Calculated properties

formula, case, method, remark, transition level above valence band of In0.5Ga0.5As (0/-2) [eV]
In on Al's site near the interface of Al2O3 on As-terminated In0.5Ga0.5As(001), "d = 0.4 Å from interface 1 (upper As-terminated In₀.₅Ga₀.₅As(001)/a-Al₂O₃ interface) into amorphous Al₂O₃, coordinated by 4 O", HISS, one site in one model; includes a wider rearrangement of the stack; not converged with the cell's size; the same calculation in HSE06 missed its lab check, 0.62